Simulation summary

Compound; Space group; System; Theory; Result
HfZr2SiO8; Pm, No. 6; -; r²SCAN; electron effective mass 0.76 m_0
Cd3Cu3P4; P-42m, No. 111; under 4 GPa; PBE; atomic volume 18.8 Å3/atom